formula, symmetry, case, functional, remark, result
ScGeSbO₆, P4₂nm, arsenic replacing germanium, DD-RSH-CAM, -, transition level (1+/1−) above E_v 4.10 eV; transition level (1+/1−) below E_c 1.01 eV
Cu2ZnSnSe3S, P1, "F on Se's site, site 1a at 0.16 0.64 0.78", r²SCAN with HSE06 band edges, further charges may be stable, transition level (1+/1−) above E_v 0.61 eV; transition level (1+/1−) below E_c 0.30 eV
BaAgScSe₃, P2₁/m, silver monovacancy, DD-RSH-CAM, -, acceptor ionization energy (0/1−) 0.03 eV; acceptor level (0/1−) below E_c 1.72 eV
Sr₂TiO₃F₂, P4/nmm, "nitrogen replacing oxygen, Wyckoff position 4f (0.75, 0.25, 0.29)", HSE06, -, acceptor ionization energy (0/1−) 1.86 eV; acceptor level (0/1−) below E_c 2.10 eV
monoclinic HfO2, P21/c, F on O's site next to a vacancy of O, HSE06, at or just beyond a band edge in HSE06, triple acceptor level (2−/3−) above E_v 5.80 eV; triple acceptor level (2−/3−) below E_c -0.11 eV
Sr₃TeS₂, Immm, tellurium monovacancy, DD-RSH-CAM, further charges may be stable, double donor level (2+/1+) above E_v 1.48 eV; double donor level (2+/1+) below E_c 1.78 eV; donor level (1+/0) above E_v 2.56 eV; donor ionization energy (1+/0) 0.71 eV
Ba₄La₃F₁₇, P1, "oxygen replacing fluorine, at (0.06, 0.29, 0.96), Wyckoff 1a", HSE06, -, donor level (1+/0) above E_v 1.71 eV; donor ionization energy (1+/0) 6.56 eV; acceptor ionization energy (0/1−) 3.14 eV; acceptor level (0/1−) below E_c 5.14 eV
BaAgAs, P6₃/mmc, strontium replacing silver, r²SCAN+rVV10 with HSE06 band edges, -, donor level (1+/0) above E_v 0.69 eV; donor ionization energy (1+/0) 0.00 eV